Q: What does GGA-PBEsol give for SrRh2Sn2 (I4/mmm, #139)?
A: The DOS near EF (about ±0.2 eV) is 0.407 states/eV per atom.

Q: What does HSE give for Na2TcI6 (R-3, #148) (remark: doubtful: the cells may be in different spin or electronic states, so their differences needn't come from the stated change)?
A: The DOS near EF (about ±0.2 eV) is 1.041 states/eV per atom.

Q: What does GGA-PBEsol give for a (100)-oriented ScNb2B4 surface (Immm, #71) (7.8 Å film)?
A: The DOS near EF (about ±0.2 eV) is 0.475 states/eV per atom.

Task: estimate the HSEsol result for a (110)-oriented TiTaCo2 surface (P4/mmm, #123) (8.0 Å film).
Answer: DOS near EF (about ±0.2 eV) 0.492 states/eV per atom

Task: estimate the vdW-DF-C09 result for a (100)-oriented HfNb2Ga2 surface (P4/mbm, #127) (17.5 Å film).
Answer: DOS near EF (about ±0.2 eV) 0.868 states/eV per atom

Task: estimate the HSE result for Ti3PdNi2 (P4/mmm, #123).
Answer: DOS near EF (about ±0.2 eV) 0.953 states/eV per atom

Task: estimate the r²SCAN+SOC result for a (001)-oriented Zr3NbN3 surface (Cmcm, #63) (9.2 Å film).
Answer: DOS near EF (about ±0.2 eV) 0.514 states/eV per atom

Q: What does GGA-PBEsol give for a (010)-oriented LaSc2Ga4 surface (Immm, #71) (8.3 Å film)?
A: The DOS near EF (about ±0.2 eV) is 0.880 states/eV per atom.